We ran r2SCAN meta-GGA on NaZn6TlGe8As16 (P1) and found that its K_0 is 63 GPa.
We ran r2SCAN meta-GGA on Ru3Pt (R-3m) and found that its volume per atom is 14.0 Å³/atom.
We ran DFT (PBEsol) on Ge3Nb14N12 (P-6m2) and found that its K_0 is 280 GPa.
When Be2SrSiO5 (P31c) is calculated with r2SCAN meta-GGA, the K_0 is 150 GPa.